First-principles data

Q: What does PBE0-D3(BJ)//ωB97X-D3(BJ) give for the gas-phase dissociative electron attachment e⁻ + PdOBr → PdBr + O⁻ (remark: not checked against measurements)?
A: The 0 K thermochemical limit for the reaction is 1.13 eV.

Q: What does r²SCAN+rVV10 give for a free-standing (100) film of 10 cation layers cut from tetragonal (P42/nmc) HfO2 (indexed on a 3.6 × 3.6 × 5.2 Å cell, bare) (remark: not checked against measurements; it may have no barrier to the lower form; only metastable; the k-mesh can miss a band edge)?
A: The electron affinity E_vac − E_C (bulk E_C, avg. of both faces) is 2.02 eV.

Q: What does r²SCAN+rVV10 give for a 5-atom Ti cluster on graphene (lowest heaped or upright form)?
A: The shortest Ti-Ti internuclear distance in the cluster is 2.45 Å, the shortest adsorbate–C(surface) distance is 2.32 Å, the net Bader charge of the cluster is 2.71 e, the sum of the Hirshfeld spin moments of the cluster atoms is 5.6 μ_B and the adhesion energy relative to the free cluster frozen in its supported geometry (positive = bound) is 5.04 eV.

Task: estimate the r2SCAN result for an In atom (bonded to 5 O; to 6 O without the defect; 3.14 Å from the defect) at an O vacancy (charge +2; the missing O was bonded to 2 In and 2 Zn; nearest metals Zn at 2.2 Å, Zn at 2.7 Å, In at 2.9 Å, Ga at 3.1 Å and Ga at 3.1 Å) in amorphous InGaZnO_x (In/Ga/Zn molar ratio 3/1/1) (remark: not checked against measurements; a learned potential made the glass; without the cell's charged background, about 0.2 eV higher per unit of positive charge; with the core hole its sign may differ).
Answer: initial-state In 1s binding energy relative to the average for indium in the defect-free film 0.27 eV and defect-induced initial-state shift in the In 1s binding energy of the same atom 0.44 eV